Calculated properties

clean (10-10) surface of ruthenium, tetrakis(dimethylamido)hafnium adsorbed on a full inhibitor layer of aniline (bound by aniline → C6H6N* + ½ H2; 3.3 per nm²), 10 Pa gas pressure, 0.92 nm² cell
functional: transition-state theory on rev-vdW-DF2//r2SCAN+rVV10
remark: not checked against measurements; crowded by its periodic images; its electronic state is in doubt; r2SCAN+rVV10's magnetism here may be an artefact; with estimated vibrations
log10 of the equilibrium fractional coverage by the intact molecule, ignoring reactions (250 °C): -7.7